Computed values

With r2SCAN meta-GGA, we obtain for La6MoO12 (space group R-3) a unit cell dimension a of 10.29 Å, a cell length c of 9.939 Å, a density ρ of 6.125 g/cm^3, an average nearest-neighbor distance of 2.189 Å, a minimum distance from Mo to its nearest neighbors of 1.948 Å and a first-shell Mo bond distance (max.) of 1.948 Å. With GGA-PBEsol, we obtain for Ga3Al2P2Sb3 (space group R3m) (remark: doubtful: the gap is so narrow that the bands may be inverted) a m_e* of 0.13 m₀.